{"compound": "first transition state in the aqueous cleavage of the Si-O bond of Si-OH at a corner of the cage Si4O6, whose other corners bear H (a cluster model of SiO2) by H3PO4", "system": "3 further explicit waters, etchant at 1 mol/L, associative path; at this point: Si-O forms", "method": "B3LYP-D4/C-PCM", "d(Si–O) for the bond to the leaving group [Å]": 1.619, "imaginary frequency (absolute value) [1/cm]": 95, "length of the partially formed Si-O bond [Å]": 2.347, "angle between the forming bond and the leaving-group bond [deg]": 78}